Calculated properties

Compound & Space group & Theory & Result \\
\hline
TiGaSb & #129 & r2SCAN & Ti 3d orbital occupancy per atom 3.0; occupied Ti 3d band centre relative to E$_F$ -1.52 eV; Ga 4s orbital occupancy per atom 1.1; occupied Ga 4s band centre relative to E$_F$ -6.09 eV; Ga 4p orbital occupancy per atom 2.2; occupied Ga 4p band centre relative to E$_F$ -3.27 eV \\
Cs2Cu2PuO6 & R-3m & HSE06 & calculated band gap 1.58 eV \\
KCaI3 & Cmcm & r²SCAN+rVV10 shifted to the HSE06 gap & RI (long-wavelength limit) 1.88; high-frequency dielectric constant 3.54; refractive index at 589 nm 1.93; long-wavelength Δn 0.008; refractive-index anisotropy at 589 nm 0.010; Abbe number (ν$_d$) 26 \\
AuIn8Sn2 & C2/m & r2SCAN & real part of the dielectric function at 633 nm -33; optical dielectric constant (imaginary part, 633 nm) 23 \\
Ba2CaCuSb2F14 & C2/c & r2SCAN & valence-band effective DOS at 300 K 4.3e+20 per cm³; separation of the two highest valence bands in the VBM spin channel 0.00 eV; energy offset to the valence-band maximum of the other spin channel 0.01 eV \\
RbBa$_2$NpO$_5$ & #71 & HSE06 & calculated E$_g$^dir 3.01 eV \\
IrPtGe$_2$ & #11 & r2SCAN & mean ε2 over 800–2500 nm (interband only, no Drude term) 14 \\
Bi$_3$Ga$_5$O$_{12}$ & #230 & r2SCAN & zz component of the Bi electric-field-gradient tensor in its principal axis system -18.3 ×10²¹ V/m²; asymmetry parameter η of the Bi EFG tensor 0.68; absolute value of eQV_zz/h at the bismuth nucleus 186 MHz; maximum bismuth nuclear quadrupole resonance (NQR) frequency 29.9 MHz; zz component of the O electric-field-gradient tensor in its principal axis system 5.18 ×10²¹ V/m²; asymmetry parameter η of the O EFG tensor 0.46 \\
Ca6CuGa5 & Cmmm & r2SCAN & formation energy per atom -0.40 eV/atom \\
Ta6FeGa2 & P-62m & r2SCAN & density of states at the Fermi level 0.45 per eV per atom \\
FeCo$_5$ & #12 & r2SCAN & formation energy per atom 0.00 eV/atom \\
LaCeI5 & P21/m & r²SCAN+rVV10 & first-neighbor distance r(La–I) 3.20 Å; first-neighbor distance r(Ce–I) 3.26 Å \\